Computed values

HSE06 at r²SCAN's lattice run on zinc-blende aluminum arsenide in F-43m, #216, interstitial hydrogen paired with a carbon substitutional on arsenic, charge state -2, C_2v symmetry finished: H–Al separation averaged over 2 neighbours of the defect's hydrogen atom (64-site supercell, single-k-point sampling) = 1.802 Å, C–Al separation averaged over 4 neighbours of the defect's carbon atom (64-site supercell, single-k-point sampling) = 2.002 Å